Simulation summary

r²SCAN ΔSCF on r²SCAN+rVV10 geometries gives a C atom (in C11H20O2; bonded to 2 C and O) of reacted 2,2,6,6-tetramethyl-3,5-heptanedione (enol) (turned into C12H23O2 (with CH3 from the slab, on Si)) on amorphous SiO2 with 2.1 OSiMe3 and 2.1 OH per nm² (coverage 0.69 per nm²) (remark: its lab check passed, but had no case like this; one small patch, and a learned potential made the glass; the surface is metastable, as it has a lower form; other products may be lower) a C 1s core-level binding energy (CLBE, from the surface's pre-adsorption vacuum level, aligned to one measured peak) of 290.53 eV.
PBEsol ΔSCF on r²SCAN+rVV10 geometries gives a C atom (in a molecule with no bond to the surface; bonded to 3 H and S) of intact adsorbed MeSO3H on a-HfO2 functionalized with OH at 6.7 groups/nm² (coverage 0.84 per nm²) (remark: its lab check passed, but had no case like this; one small patch, and a learned potential made the glass; at best metastable, as a reacted form is lower) a C 1s core-level binding energy (CLBE, from the surface's pre-adsorption vacuum level, aligned to one measured peak) of 290.21 eV.